Calculated properties

crystal; case; functional; remark; result
oxygen interstitial in low-density a-InGaZnO4 with a density of 5.24 g cm⁻³; at a site where it rests at charge 0 as a peroxide ion, with O bonded to Ga at 1.93 Å, Zn at 2.25 Å, In at 2.48 Å, and O bonded to Zn at 2.11 Å, In at 2.15 Å, Zn at 2.38 Å; r²SCAN; "a learned potential made the glass; not checked against measurements, and a related check on crystals missed; a single hole may be bound too weakly; one site in one model; a lower form of another sort isn't counted"; effective correlation energy U -0.11 eV
substitutional nitrogen impurity (N_O) in amorphous In-Ga-Zn-O of composition In:Ga:Zn = 10:1:1; oxygen site, nearest neighbors in the defect-free cell: Zn 1.97 Å, In 2.13 Å, Ga 2.15 Å, In 2.21 Å; HSE06; "a learned potential made the glass; not checked against measurements, and a related check on crystals missed; a single hole may be bound too weakly; one site in one model"; effective correlation energy U 0.29 eV
Si on C's site near the interface of SiO2 on 4H-SiC(1-100); 0.2 Å into the amorphous SiO2 from interface 1, at a site bonded to 1 O + 3 Si; r²SCAN; "one site in one model; the same calculation in HSE06 missed its lab check"; "effective Hubbard correlation energy U of the defect at charge 0 2.86 eV; effective Hubbard correlation energy U of the defect at charge -1 0.43 eV"
H interstitial near the amorphous HfO2/amorphous InGa3Zn2O8 interface; amorphous InGa3Zn2O8 layer, 4.9 Å away from interface 1, bonded to 1 oxygen when the charge is +1, and to 1 gallium and 1 zinc when it is -1; TASK; "one site in one model; a charge may be bound only by the small cell; its depth differs with its charge; the same calculation in HSE06 missed its lab check"; effective Hubbard correlation energy U of the defect at charge 0 -4.66 eV
interstitial O in amorphous In-Zn oxide (In:Zn = 1:3); at a site where it rests at charge 0 as a peroxide ion, with O bonded to Zn at 2.06 Å, Zn at 2.06 Å, In at 2.40 Å, and O bonded to Zn at 1.96 Å, Zn at 2.16 Å, Zn at 2.24 Å; HSE06 (relaxed in HSE06); "a learned potential made the glass; not checked against measurements, and a related check on crystals missed; one site in one model; includes a lasting rearrangement of the glass; a lower form of another sort isn't counted"; effective correlation energy U -1.81 eV
substitutional nitrogen impurity (N_O) in amorphous In-Ga-Zn-O of composition In:Ga:Zn = 3:1:2; O site originally coordinated by four In atoms at 2.10, 2.18, 2.21 and 2.27 Å; HISS; "a learned potential made the glass; not checked against measurements, and a related check on crystals missed; a single hole may be bound too weakly; one site in one model; includes a lasting rearrangement of the glass"; effective correlation energy U -0.12 eV
an O vacancy near the interface of amorphous HfO2 on amorphous Al2O3; 1.7 Å into the amorphous HfO2 from interface 2, at a site bonded to 1 Al + 2 Hf; HISS; "one site in one model; includes a wider rearrangement of the stack; the carrier is trapped on other atoms nearby; not converged with the cell's size; a lower structure may be missing; the same calculation in HSE06 missed its lab check"; effective Hubbard correlation energy U of the defect at charge +1 0.83 eV
an interstitial O2 molecule in amorphous Ga-Zn oxide (Ga:Zn = 2:1); at a site beside a void where it rests at charge 0 as a triplet O2 molecule, with O bonded to Zn at 2.34 Å, and O bonded to no metal; HISS; "a learned potential made the glass; not checked against measurements, and a related check on crystals missed; one site in one model; includes a lasting rearrangement of the glass"; effective correlation energy U 0.71 eV
nitrogen incorporated in place of oxygen in an amorphous In-Zn-O network (In-to-Zn ratio of 2 to 1); O site originally coordinated by three In at 2.11, 2.14 and 2.16 Å and one Zn at 2.39 Å; DD-PBE0; "a learned potential made the glass; not checked against measurements, and a related check on crystals missed; a single hole may be bound too weakly; one site in one model"; effective correlation energy U 0.33 eV
nitrogen incorporated in place of oxygen in an amorphous Ga-Zn-O network (Ga-to-Zn ratio of 1 to 2); O site originally coordinated by four Zn atoms at 1.95, 1.97, 2.00 and 2.02 Å; HISS; "a learned potential made the glass; not checked against measurements, and a related check on crystals missed; a single hole may be bound too weakly; one site in one model"; effective correlation energy U 0.84 eV
a Si dangling bond (backed by three Si) near the interface of SiO2 on Si(001); 0.8 Å into the Si from interface 2; HSE06; "one site in one model; this method failed its lab check"; effective Hubbard correlation energy U of the defect at charge 0 0.94 eV
interstitial H near the interface of HfO2/SiO2 on Si(110); 0.1 Å into the amorphous SiO2 from interface 3, the second interface of SiO2 with HfO2, bonded to 1 O at charge +1, bonded to 2 Hf at charge -1; TASK; "one site in one model; the same calculation in HSE06 missed its lab check"; effective Hubbard correlation energy U of the defect at charge 0 -2.85 eV
Si vacancy near the interface of HfO2/SiO2 on Si0.75Ge0.25(001) strained to Si; 1.7 Å into the Si0.75Ge0.25 from interface 1, the upper (001) face of Si0.75Ge0.25 against SiO2, at a site bonded to 1 Ge + 3 Si; HISS; "one site in one model; a nearby site is lower; a lower state of another sort isn't counted; includes a wider rearrangement of the stack; not converged with the cell's size; the same calculation in HSE06 missed its lab check"; effective Hubbard correlation energy U of the defect at charge -1 0.66 eV
O at an interstitial site in amorphous In-Ga oxide (In:Ga = 1:2 at. ratio); peroxide-type site, coordination in charge state 0: O_a (Ga 1.83 Å, In 2.26 Å), O_b (In 2.14 Å, In 2.45 Å); DD-PBE0; "a learned potential made the glass; not checked against measurements, and a related check on crystals missed; a single hole may be bound too weakly; one site in one model; includes a lasting rearrangement of the glass"; effective correlation energy U -0.68 eV
near-interfacial H_i defect in the a-HfO2/single-layer WS2 heterostructure; 0.4 Å into the monolayer WS2 from interface 2, bonded to 1 O at charge +1, bonded to 1 Hf at charge -1; TASK; "one site in one model; the same calculation in HSE06 missed its lab check"; effective Hubbard correlation energy U of the defect at charge 0 -3.23 eV
interstitial O near the interface of amorphous SiO2 on amorphous InGaZnO4; 2.9 Å into the amorphous InGaZnO4 from interface 2, bonded to 2 O + 1 Zn at charge +2, bonded to 1 In + 1 Si + 2 Zn at charge -2; r²SCAN; "one site in one model; includes a wider rearrangement of the stack; not converged with the cell's size; an unsure charge correction; its depth differs with its charge; the same calculation in HSE06 missed its lab check"; effective Hubbard correlation energy U of the defect at charge -1 -0.44 eV